In2SbP in Cm, #8 was studied in r2SCAN+D4+SOC (remark: doubtful: it includes the strain energy of another functional's geometry), where its enthalpy of formation equals -0.23 eV atom⁻¹.
CsCaLaCl6 in P312, #149 was studied in r2SCAN+SOC, where its enthalpy of formation equals -2.65 eV atom⁻¹.
Within PBE0, Pb3Zn2Se2Te3 in R3m is found to have a calculated band gap Eg of 1.42 eV.
In3NAs2 in P3m1 was studied in PET-OMat-S (machine-learned potential), where its V/N equals 24.8 Å³/atom.
Within HSE06+D3(BJ), HfZrTiS6 in P312, #149 (remark: without LO-TO splitting) is found to have a highest Γ-point phonon frequency of 362 1/cm.
SrReGe in P4/nmm, #129 was studied in DFT (PBEsol), where its electronic DOS in a window of about ±0.2 eV centered on the Fermi energy equals 1.082 states/eV per atom.
Within HSE06 hybrid DFT, CdPbSnSe2Te in Imm2, #44 (remark: doubtful: the cell and its end members may not have kept one structure) is found to have a mixing enthalpy with respect to Immm Pb2SnSe2Te and Immm Cd2SnSe2Te of 5.317 meV/atom.
NbVMo2Se8 in Pmm2, #25 was studied in DFT (PBEsol), where its calculated band gap Eg equals 0.00 eV.
Within PET-OMat-S (machine-learned potential), KCaClBr2 in Cmcm is found to have a polycrystalline shear modulus in the Voigt-Reuss-Hill approximation of 9.54 GPa, a Hill-averaged Young's modulus of 24.43 GPa, a Poisson's ratio νH in the Hill approximation of 0.280, a longitudinal wave velocity of the polycrystalline aggregate of 3.310 km/s, a polycrystalline transverse sound velocity of 1.830 km/s and a θD from elastic constants of 191.2 K.
AuGaS2 in R-3m, #166 was studied in r2SCAN meta-GGA, where its calculated band gap Eg equals 0.98 eV.
Within PET-MAD-S 1.6 (machine-learned potential), LiTl4Br3I2 in C2/m, #12 is found to have a min. optical phonon freq. at Γ (imag. as negative) of -121.7 1/cm.
Within r2SCAN+rVV10, SnTaS3Se in P3m1, #156 is found to have a V/N of 22.1 Å³/atom.
BeAg2SnTe4 in I-4, #82 was studied in HSE06 hybrid DFT, where its hole effective mass (harmonic mean over directions) equals 0.287 m0.
Within r2SCAN meta-GGA, Sc3Ru2Cu in P4/mmm, #123 is found to have a V/N of 16.5 Å³/atom.
Within WC, ZrTaZn4 in F-43m, #216 is found to have an electronic DOS in a window of about ±0.2 eV centered on the Fermi energy of 1.036 states/eV per atom.
Within HSE06 hybrid DFT, Sn2PbSi in P-6m2 (remark: without LO-TO splitting) is found to have a highest Γ-point phonon frequency of 417 1/cm.